clean TiN(100), reaction Ru(PhEt)(Et-chd) → Ru(PhEt)* + Et-chd* (Ru(PhEt)(Et-chd) = (1-ethyl-1,4-cyclohexadiene)(ethylbenzene)ruthenium), surface cell area 1.16 nm² | optB88-vdW//r2SCAN+rVV10 (remark: r2SCAN+rVV10 missed its lab check on barriers; a lower path may exist; crowded by its periodic images; other bonds change too; the saddle may be that of another motion) | transition-state energy (relative to the separated reactants): -0.02 eV